| Crystal | Theory | Remark | Result |
|---|---|---|---|
| film of monoclinic V<sub>2</sub>O<sub>5</sub> (001) on rhombohedral RbErS<sub>2</sub> (0001) | r2SCAN+rVV10 with HSE06 band edges | 4f levels left out | valence offset (film less substrate) -2.22 eV; conduction offset (film less substrate) -2.55 eV |
| Fm-3m NaF(100) on C2/m Sc2Si2O7(010), fit 2 | r2SCAN+rVV10 | - | work of separation 0.911 J/m²; shortest distance across 2.09 Å; interface dipole -0.837 eV |
| rutile RuO<sub>2</sub> (100) deposited on cubic BaZrO<sub>3</sub> (100) | r2SCAN+rVV10 | this method failed a lab check: work of separation | work of separation 1.35 J/m² |
| tetragonal SnO<sub>2</sub> (110) deposited on cubic GaP (110) | r2SCAN+rVV10 | - | work of separation 1.44 J/m²; shortest distance across 1.67 Å; interface dipole 1.03 eV |
| film of cubic LiCl (100) on trigonal Ag<sub>2</sub>BaS<sub>2</sub> (0001) | r2SCAN+rVV10 with HSE06 band edges | - | valence offset (film less substrate) -2.73 eV; conduction offset (film less substrate) 3.17 eV |
| tetragonal FePt (001) deposited on orthorhombic Zn<sub>2</sub>SnO<sub>4</sub> (001) [spinel (100)] | r2SCAN+rVV10 | - | shortest distance across 1.89 Å; interface dipole 0.648 eV |
| fcc Au (111) deposited on cubic YZn (110), fit 3 | r2SCAN+rVV10 | - | work of separation 2.99 J/m²; shortest distance across 2.54 Å; contact potential 1.48 eV |
| cubic AuZn (110) deposited on zinc-blende AlSb (110) | r2SCAN+rVV10 | this method failed a lab check: work of separation | work of separation 1.27 J/m² |